## 4H-SiC, interstitial F atom complexed with a vanadium dopant on a Si site, 4H polytype, charge +1, spin 1/2, on the quasi-cubic site of Si, about C1 symmetry, nucleus: Si with 4 C at 1.82 to 1.97 Å and 1 V at 2.57 Å, 2.57 Å from the atom with the most spin
r2SCAN on HSE06 geometries results
remark: the isotropic part lacks core polarization
isotropic ²⁹Si hyperfine coupling a: -14.6 MHz
axial ²⁹Si hyperfine coupling b (A∥ = a + 2b): -0.84 MHz

## diamond cubic Si (Fd3̄m), substitutional Sn atom complexed with a substitutional Pt atom (Sn_Si–Pt_Si), charge +1, spin 1/2, about Cs symmetry, nucleus: Si with 3 Si at 2.34 to 2.36 Å and 1 Pt at 2.35 Å, with the most spin
DD-PBE0 on HSE06 geometries results
remark: the isotropic part lacks core polarization
isotropic ²⁹Si hyperfine coupling a: -49.7 MHz
axial ²⁹Si hyperfine coupling b (A∥ = a + 2b): -24.2 MHz

## β-Si₃N₄ (P6₃/m), missing N atom complexed with a Hf dopant on a Si site (V_N–Hf_Si), charge -2, spin 1/2, on the N site with 3 Si at a mean 1.74 Å, about Cs symmetry, nucleus: Si with 4 N at 1.68 to 1.76 Å, 3.06 Å from the atom with the most spin
DD-PBE0 on HSE06 geometries results
remark: the isotropic part lacks core polarization
isotropic ²⁹Si hyperfine coupling a: -6.96 MHz
axial ²⁹Si hyperfine coupling b (A∥ = a + 2b): -2.74 MHz